First-principles data

LDA gives wurtzite AlN with Lu on 16.7% of the cation sites ((0001) film at -1% biaxial strain, one quasi-random Al40Lu8N48 cell, uniform polarization reversal through the layered hexagonal structure) (remark: not checked against measurements) a polarisation switching barrier of 422.9 meV per formula unit, a total energy change on polarization reversal with the dopant configuration frozen of 3.2 meV per formula unit and a ferroelectric polarization P_s along c, half of the total reversal 2P_s of 128.4 μC/cm2.